Simulation summary

When the complex formed by a B-for-Si substitution and a Cu interstitial in α-quartz SiO₂ (charge +1, spin 1/2, about C1 symmetry, nucleus: B with 4 O at 1.39 to 1.59 Å and 1 Cu at 2.53 Å, part of the defect, 2.53 Å from the atom with the most spin) is calculated with r2SCAN on HSE06 geometries, the quadrupole coupling eQVzz/h of ¹¹B is -1.74 MHz and the net spin on the atom (in its Voronoi cell) is -0.003 electrons. We ran HSE06 on interstitial N in BN (F-43m) (charge 0, spin 1/2, about D2 symmetry, nucleus: B with 4 N at 1.56 to 1.59 Å, 2.84 Å from the atom with the most spin, mean of 4 alike) and found that its quadrupole coupling eQVzz/h of ¹¹B is -0.11 MHz and its net spin on the atom (in its Voronoi cell) is 0.000 electrons. We ran HSE06 on the complex formed by a B-for-Si substitution and a B-for-Si substitution in β-Si₃N₄ (charge -1, spin 1/2, about Cs symmetry, nucleus: B with 4 N at 1.59 to 1.71 Å, part of the defect, 1.71 Å from the atom with the most spin) and found that its quadrupole coupling eQVzz/h of ¹¹B is 0.63 MHz, its field-gradient asymmetry η is 0.57, its net spin on the atom (in its Voronoi cell) is -0.011 electrons, its net s spin on the atom (in its PAW sphere) is -0.004 electrons and its net p spin on the atom (in its PAW sphere) is -0.014 electrons. We ran r2SCAN on HSE06 geometries on a B-for-Si substitution in 4H-SiC (4H polytype, charge 0, spin 1/2, on the hexagonal site of Si, about Cs symmetry, nucleus: B with 3 C at 1.65 to 1.66 Å, part of the defect, 2.41 Å from the atom with the most spin) and found that its quadrupole coupling eQVzz/h of ¹¹B is 3.70 MHz and its net spin on the atom (in its Voronoi cell) is 0.017 electrons. We ran r2SCAN on HSE06 geometries on the complex formed by a B-for-Ge substitution and a Si vacancy defect in zinc-blende SiGe (#216) (an ordered alloy, charge 0, spin 1/2, about Cs symmetry, nucleus: B with 3 Si at 2.03 Å, part of the defect, 4.38 Å from the atom with the most spin) and found that its quadrupole coupling eQVzz/h of ¹¹B is 3.67 MHz and its net spin on the atom (in its Voronoi cell) is 0.000 electrons.